Calculated properties

compound  space group  case  method  r2SCAN molecular adsorption energy of NH₃ [eV]
Sc-Sn compound ScSn₃  #63  (1 0 0) surface plane  r²SCAN  -1.26
(1 2 1) SiTe₃Y₄ surface  #13  -  r²SCAN  -1.07
molybdenum selenide Mo₇Se₈  #144  (101̄1) surface plane  r²SCAN  -1.41
Sr-Cu-In compound Sr₅CuIn₂  #46  (1 0 0) surface plane  r²SCAN  -0.73
(1 1 1) CrB-type tantalum monoboride surface  -  -  r²SCAN  -1.39
barium copper nitride BaCuN  #15  (0 0 1) surface plane  r²SCAN  -0.73
(101̄0) As₃Sc₄Se surface  #187  -  r²SCAN  -1.24
(1 1 1) CuGeLaN surface  #129  -  r²SCAN  -0.82